Crystal; Space group; System; Theory; Heat of formation [eV per atom]; experiment
Th8Tc15Si16; P-4m2; no spin; DFT-r2SCAN; -0.7; -
O4PtSn; Pnma; -; r²SCAN+rVV10; -1.3; -
KS4Ta2; Pmmn; -; DFT-r2SCAN; -1.4; -
MoSnB; Cmcm; -; DFT-r2SCAN; -0.1; -
Al14In16P32SiZn; P1; -; r²SCAN+rVV10; -0.5; -
B7Ga24N32Nb; P1; -; DFT-HSE06; -0.5; -
CaSbSr; I4/mmm; -; r²SCAN+rVV10; -1.1; -
N8Si3SnSr4; P1; -; DFT-r2SCAN; -1.1; -
Ba39TcBi16O16; Fmm2; -; r²SCAN+rVV10; -1.9; -
N5Tb6; P-3m1; spin-paired calculation; DFT-r2SCAN; -1.8; -
AsRh2Th; Pna21; -; r²SCAN+rVV10; -1.0; -
O21PbTa3Y8; P1; -; r²SCANh; -3.5; -
AcInN2; Pnma; -; DFT-HSE06; -0.5; -
Mo3N6Zr; P63/mcm; -; DFT-PBEsol; -0.8; -
vanadium monoxide; Cmcm; -; r²SCAN+U; -2.1; VO (Fm-3m): formation enthalpy = -100 kcal/mol (298 K)
Ge2MoN4; R3m; -; DFT-r2SCAN; -0.3; -
Co2Li2Mo2NaSc4W3; P4/mmm; -; DFT-PBEsol; -0.1; -
BInO2; R-3; -; DFT-r2SCAN; -1.9; -
Sr3TaF11; Fmmm; -; r²SCAN+rVV10; -4.0; -
CaHf6O16W; P1; spin-paired calculation; DFT-r2SCAN; -3.5; -
Cu2Ni3Sc; Cmmm; -; DFT-r2SCAN; -0.2; -
F48ISb15; Cm; spin-paired calculation; optB86b-vdW; -2.3; -
BaSb2Te4Y5; P4/mmm; -; DFT-r2SCAN; -1.5; -
Al3BaLiN4; P-1; -; DFT-HSE06; -1.2; -
B8FNSc6; P3m1; -; DFT-PBEsol; -1.2; -
BaMg3Te5Zn; P213; -; DFT-r2SCAN; -1.1; -
HfZrO4; P21/c; -; DFT-r2SCAN; -3.8; -
Hf4N8Y3; R-3m; -; DFT-r2SCAN; -1.9; -
ZnBe3Te4; Pmn21; -; r²SCAN+rVV10; -0.5; -
CaO3Rh; C2/m; -; DFT-r2SCAN; -1.8; -
Cu16Ge7PbS32Zn8; P-4; -; r²SCANh; -0.6; -
Co3Ir2Os; Amm2; -; DFT-r2SCAN; 0.1; -